First-principles data

formula & system & method & remark & result \\
\hline
Lu-substituted wurtzite AlN (50% cation-site substitution) & no applied stress, one SQS realization with cell contents Al$_{24}$Lu$_{24}$N$_{48}$, uniformly poled (one domain) & LDA & not checked against measurements & piezoelectric constant e33 2.98 C/m²; piezoelectric constant e31 -0.82 C/m²; piezoelectric constant e15 -0.19 C/m²; piezoelectric constant e31,f of a clamped film -3.35 C/m² \\
wurtzite GaN with In on 8.33% of the cation sites & (0001) film at 0% biaxial strain, one quasi-random Ga44In4N48 cell, single domain & PBEsol & not checked against measurements & piezoelectric constant e33 0.79 C/m²; piezoelectric constant e31 -0.45 C/m²; piezoelectric constant e15 -0.30 C/m²; piezoelectric constant e31,f of a clamped film -0.65 C/m² \\
wurtzite GaN with Ca on 16.7% of the cation sites and Zr on 16.7% of the cation sites & stress-free, one quasi-random Ga32Ca8Zr8N48 cell, single domain & HSE06 & not checked against measurements & piezoelectric constant e33 1.34 C/m²; piezoelectric constant e31 -0.60 C/m²; piezoelectric constant e15 -0.28 C/m²; piezoelectric constant e31,f of a clamped film -1.27 C/m² \\
polar orthorhombic (Pca21) Hf$_{0.5}$Zr$_{0.5}$O$_2$ with Ca on 6.25% of the cation sites and compensating vacancies on 3.12% of the O sites & mechanically free, single Hf$_{15}$Zr$_{15}$Ca$_2$O$_{62}$ SQS, monodomain, long axis as 1, polarization as 3, sign of P taken from the fluorite reference & LDA & not checked against measurements & piezoelectric constant e33 -1.30 C/m²; piezoelectric constant e31 -0.44 C/m²; piezoelectric constant e32 -1.47 C/m²; piezoelectric constant e15 -0.04 C/m²; piezoelectric constant e24 0.68 C/m² \\
wz-AlN:Ca,Hf with 8.33% Ca and 8.33% Hf as percentages of all cation sites & no applied stress, one SQS realization with cell contents Al$_{40}$Ca$_4$Hf$_4$N$_{48}$, uniformly poled (one domain) & LDA & not checked against measurements & piezoelectric constant e33 1.91 C/m²; piezoelectric constant e31 -0.71 C/m²; piezoelectric constant e15 -0.38 C/m²; piezoelectric constant e31,f of a clamped film -1.56 C/m² \\
ferroelectric orthorhombic (Pca2_1) Hf$_{0.75}$Zr$_{0.25}$O$_2$ with 4.69% uncompensated oxygen vacancies (per O site) & mechanically free, single Hf$_{24}$Zr$_8$O$_{61}$ SQS, monodomain, long axis as 1, polarization as 3, sign of P taken from the fluorite reference & HSE06 & not checked against measurements & piezoelectric constant e33 -1.52 C/m²; piezoelectric constant e31 -1.56 C/m²; piezoelectric constant e32 -1.38 C/m²; piezoelectric constant e15 -0.24 C/m²; piezoelectric constant e24 0.55 C/m² \\
wurtzite GaN with compensating vacancies on 2.08% of the cation sites and compensating vacancies on 2.08% of the N sites & stress-free, Ga47N47 cell, single domain & r²SCAN & not checked against measurements & piezoelectric constant e33 0.70 C/m²; piezoelectric constant e31 -0.46 C/m²; piezoelectric constant e15 -0.28 C/m²; piezoelectric constant e31,f of a clamped film -0.63 C/m² \\
Y-substituted wurtzite GaN (16.7% cation-site substitution) & (0001) film, -3% biaxial strain, one Ga$_{40}$Y$_8$N$_{48}$ SQS, single-domain & PBEsol & not checked against measurements & piezoelectric constant e33 0.65 C/m²; piezoelectric constant e31 -0.71 C/m²; piezoelectric constant e15 -0.56 C/m²; piezoelectric constant e31,f of a clamped film -0.96 C/m² \\
polar orthorhombic (Pca21) HfO2 with La on 6.25% of the cation sites and compensating vacancies on 1.56% of the O sites & (111) film at +2% biaxial strain, one quasi-random Hf30La2O63 cell, single domain, axis 1 the long one and 3 along the polarization as counted from fluorite & LDA & not checked against measurements & piezoelectric constant e33 -1.45 C/m²; piezoelectric constant e31 -2.06 C/m²; piezoelectric constant e32 -1.70 C/m²; piezoelectric constant e15 -0.31 C/m²; piezoelectric constant e24 0.70 C/m² \\
wz-AlN:Zn,Ti with 8.33% Zn and 8.33% Ti as percentages of all cation sites & (0001) film, +3% biaxial strain, one Al$_{40}$Zn$_4$Ti$_4$N$_{48}$ SQS, single-domain & r2SCAN+rVV10 & not checked against measurements & piezoelectric constant e33 2.54 C/m²; piezoelectric constant e31 -0.40 C/m²; piezoelectric constant e15 -0.08 C/m²; piezoelectric constant e31,f of a clamped film -1.57 C/m² \\
polar orthorhombic (Pca21) Hf0.5Zr0.5O2 with La on 6.25% of the cation sites and F on 3.12% of the anion sites & stress-free, one quasi-random Hf15Zr15La2O62F2 cell, single domain, axis 1 the long one and 3 along the polarization as counted from fluorite & PBEsol & not checked against measurements & piezoelectric constant e33 -1.44 C/m²; piezoelectric constant e31 -1.60 C/m²; piezoelectric constant e32 -1.41 C/m²; piezoelectric constant e15 -0.25 C/m²; piezoelectric constant e24 0.76 C/m² \\
polar orthorhombic (Pca21) HfO$_2$ with Sr on 6.25% of the cation sites and compensating vacancies on 3.12% of the O sites & (111) film, +2% biaxial strain, Hf$_{30}$Sr$_2$O$_{62}$ SQS cell, single domain, axis 1 = long axis, axis 3 ∥ P (fluorite reference) & r²SCAN & not checked against measurements; the polar phase is strongly distorted & piezoelectric constant e33 -1.53 C/m²; piezoelectric constant e31 -2.36 C/m²; piezoelectric constant e32 -2.22 C/m²; piezoelectric constant e15 -0.34 C/m²; piezoelectric constant e24 0.33 C/m² \\